Relaxed structures from a DFT study of WCl5 adsorbed on hydroxylated β-Ga2O3(010), with 5.8 terminal OH and 5.8 bridging OH per nm²

They can include metastable forms and reference structures, such as a clean host or a free molecule. Learned potentials proposed many of the starting structures, and made any amorphous part.

A slab (Ga48H32O88), relaxed in r2SCAN+rVV10 with the first 64 atoms held:
168
Lattice="11.595 0 0 -2.9132 11.8541 0 0 0 29" pbc="T T F"
H 0.086 2.013 5
H 5.877 2.017 5.003
H 3.481 5.823 5.08
H 9.279 5.826 5.08
H 0.776 6.104 5.14
H 6.575 6.106 5.142
H 3.143 9.469 5.338
H 8.938 9.467 5.337
O 2.661 6.245 5.365
O 8.458 6.245 5.366
O -0.102 5.953 5.536
O 5.697 5.956 5.538
O 2.764 10.25 5.752
O 8.56 10.249 5.751
O -0.211 1.915 5.909
O 5.583 1.913 5.912
H -0.789 7.461 6.334
H 5.008 7.463 6.335
H 4.661 0.448 6.402
H 10.461 0.448 6.402
H -1.98 11.414 6.382
H 3.818 11.414 6.382
H 4.384 3.201 6.571
H 10.173 3.206 6.567
Ga 0.117 4.928 7.009
Ga 5.914 4.929 7.009
Ga 2.827 6.977 6.999
Ga 8.624 6.977 7
O 1.466 0.061 7.066
O 7.263 0.061 7.067
O -1.32 7.886 7.054
O 4.476 7.888 7.054
O 1.3 11.826 7.138
O 7.098 11.827 7.137
O 1.547 3.789 7.156
O 7.344 3.789 7.156
O 4.306 3.982 7.152
O 10.102 3.982 7.155
O 1.374 8.075 7.207
O 7.172 8.075 7.207
Ga 1.709 9.922 7.244
Ga 7.506 9.922 7.244
Ga 1.116 1.959 7.26
Ga 6.912 1.959 7.261
Ga 2.921 4.041 8.534
Ga 8.717 4.042 8.535
Ga 4.236 1.048 8.644
Ga 10.034 1.049 8.644
O 2.686 2.036 8.598
O 8.483 2.036 8.598
O 0.06 5.902 8.586
O 5.857 5.903 8.587
O 2.857 5.961 8.554
O 8.654 5.961 8.554
Ga -0.029 7.827 8.558
Ga 5.768 7.827 8.558
O 0.17 9.835 8.603
O 5.967 9.835 8.604
Ga -1.381 10.825 8.586
Ga 4.416 10.825 8.587
O 2.834 9.941 8.747
O 8.632 9.941 8.747
O 0.025 1.931 8.768
O 5.823 1.93 8.769
O 4.144 3.988 10.041
O -1.282 7.88 10.041
O 4.499 7.883 10.034
O 1.517 3.846 10.149
O 7.34 3.853 10.125
O 9.944 3.99 10.068
Ga 5.763 4.831 10.062
Ga -0.045 4.86 10.096
Ga 2.903 6.992 10.069
Ga 8.701 7.01 10.058
O 1.341 8.014 10.15
O 7.129 8.012 10.125
O 4.398 11.824 10.148
O 4.277 0.044 10.189
O 10.067 0.04 10.184
Ga 7.124 1.882 10.211
Ga 1.554 9.996 10.223
Ga 7.351 9.99 10.205
O -1.411 11.817 10.159
Ga 1.311 1.869 10.268
Ga 2.965 4.007 11.546
Ga 5.684 7.816 11.543
O 2.768 2.08 11.631
O 8.563 2.067 11.64
Ga 8.778 4.049 11.595
O 0.047 5.908 11.619
O 2.787 5.93 11.579
O 5.82 5.904 11.557
O 8.617 5.966 11.567
Ga -0.106 7.83 11.559
O 5.893 9.787 11.641
Ga 10.115 1.037 11.732
Ga 4.319 1.079 11.724
O 5.939 1.945 11.722
O 0.11 9.803 11.657
O 8.526 9.92 11.72
Ga -1.463 10.813 11.711
Ga 4.34 10.821 11.691
O 0.131 1.903 11.808
O 2.731 9.952 11.76
O 4.23 4.039 13.02
O -1.38 7.844 13.018
O 4.383 7.826 12.988
O 7.383 3.948 13.139
O 10.018 4.059 13.087
Ga 5.834 4.91 13.081
Ga 2.802 6.945 13.095
Ga 8.624 6.945 13.104
O 7.059 7.914 13.129
O 7.281 0.011 13.221
Ga 7.167 1.953 13.213
Ga 0.004 4.916 13.174
O 1.317 8.016 13.186
Ga 7.298 9.896 13.219
O 7.107 11.806 13.234
O 4.297 0.044 13.257
O 1.528 3.872 13.277
Ga 1.519 9.995 13.265
O -1.415 11.818 13.257
Ga 1.174 1.861 13.472
O 8.542 2.185 14.517
Ga 3.114 3.958 14.503
Ga 5.461 7.811 14.511
Ga -0.29 7.925 14.516
O 5.873 5.956 14.626
O 5.909 9.607 14.583
O 0.15 9.74 14.627
Ga 9.933 1.024 14.74
O 5.803 2.011 14.669
O 2.74 2.127 14.66
Ga 8.918 4.034 14.661
O 2.754 5.898 14.686
O 8.68 5.953 14.661
O 0.163 6.051 14.677
O 8.65 9.889 14.65
Ga 4.625 10.874 14.743
Ga 4.2 1.032 14.819
Ga -1.336 10.835 14.818
O -0.038 1.743 14.923
H 1.108 5.968 14.945
O 2.939 10.1 14.929
H 5.587 2.868 15.095
H 3.334 6.452 15.337
H 9.194 6.454 15.343
H 8.669 9.152 15.285
H 5.458 5.455 15.366
H 2.374 10.628 15.574
O 4.454 4.058 15.835
O 8.647 0.026 15.934
O 4.234 7.572 15.908
O -1.573 7.875 15.89
H 10.768 3.353 15.987
H 3.699 8.369 16.019
O 10.04 3.974 16.14
O 4.497 0.035 16.301
H 1.242 0.681 16.293
H 8.167 0.787 16.286
O 7.503 4.04 16.433
O -1.181 11.703 16.383
H 7.093 3.167 16.457
H 4.2 3.901 16.748
H 0.7 11.686 16.662
H -1.239 7.725 16.779
H 8.372 3.925 16.881
